DFT results

Ge2NbTa2(100) surface (space group P4/mbm) (3.4 Å thick) was studied in vdW-DF2, where its surface energy σ equals 1.66 J/m2.
B2La3N4(100) surface (space group Immm) (5.4 Å thick) was studied in PBEsol (remark: doubtful: the cells may differ in a second way, such as a distortion that only some of them made, so their differences needn't come from the stated change), where its surface energy σ equals 1.44 J/m2.
Within r²SCAN, Cu2NiSn4(001) surface (space group C2/m) (5.1 Å thick) is found to have a surface energy σ of 0.63 J/m2.
CuHfInPt(110) surface (space group F-43m) (9.1 Å thick) was studied in r²SCAN+SOC, where its surface energy σ equals 1.56 J/m2.
The (11-20) surface of CaHSBr (space group P63mc) (8.7 Å film) was studied in PBEsol, where its surface energy σ equals 0.32 J/m2.
Within HSE06, ClCs3F2(10-10) surface (space group P-3m1) (11.4 Å thick) is found to have a surface energy σ of 0.28 J/m2.
Within WC, PPtY(11-20) surface (space group P-6m2) (10.2 Å thick) (remark: doubtful: it includes the strain energy of another functional's geometry) is found to have a surface energy σ of 1.57 J/m2.
The (100) surface of BaSr2RhO5 (space group Immm) (3.8 Å film) was studied in r²SCAN, where its surface energy σ equals 0.84 J/m2.